Computed values

Compound & Space group & Theory & Remark & Frequency of the most unstable phonon mode [cm⁻¹] \\
\hline
Bi₂La₂O₇ & Fd3̄m, cubic & r2SCAN & has imaginary modes & -402 \\